First-principles data

HSE06 ΔSCF on r2SCAN+rVV10 geometries predicts that a Cl atom (in Cl3H2NW; bonded to W; one of 3 alike) of the adsorbed product of the step O-WCl4* + NH3 → O-WCl3(NH2)* + HCl (earlier: WCl5 binds at O-H and loses Cl as HCl) on α-cristobalite SiO2(101) with 4.9 single silanols per nm² (coverage 0.61 per nm²) (remark: not checked against measurements; the product may have lower forms) has a Cl 2p3/2 binding energy shift relative to Cl bonded to H in gas-phase HCl of -2.98 eV.